Calculated properties

We ran transition-state theory on HSE06-D3(BJ)//r2SCAN+rVV10 on MoO2Cl2 adsorbed on amorphous HfO2 bearing 6.7 fluorine atoms per square nanometer (surface cell area 1.19 nm²) (remark: not checked against measurements; includes a rearrangement of the surface; one patch of a glass that a learned potential made; the slab has a lower form) and found that its Arrhenius activation energy of molecular desorption (250 °C) is 1.65 eV, its log10 of the rate constant of molecular desorption in s⁻¹ (150 °C) is -1.7, its log10 of the rate constant of molecular desorption in s⁻¹ (250 °C) is 2.0, its log10 of the rate constant of molecular desorption in s⁻¹ (350 °C) is 4.6 and its log10 of the rate constant of molecular desorption in s⁻¹ (450 °C) is 6.4.
When bis(N,N'-diisopropylacetamidinato)manganese adsorbed on a full inhibitor layer of (dimethylamino)trimethylsilane (bound by SiMe3(NMe2) + H* → SiC3H9* + C2H7N; 0.7 per nm²) on methylated amorphous SiO2 as a model for SiOCH, with 2.8 Si–CH3 nm⁻² and 1.4 OH nm⁻² (surface cell area 1.45 nm²) is calculated with transition-state theory on rev-vdW-DF2//r2SCAN+rVV10 (remark: not checked against measurements; one patch of a glass that a learned potential made; the slab may have a lower form; with estimated vibrations), the Arrhenius activation energy of molecular desorption (250 °C) is 0.80 eV, the log10 of the rate constant of molecular desorption in s⁻¹ (150 °C) is 10.4 and the log10 of the rate constant of molecular desorption in s⁻¹ (250 °C) is 12.3.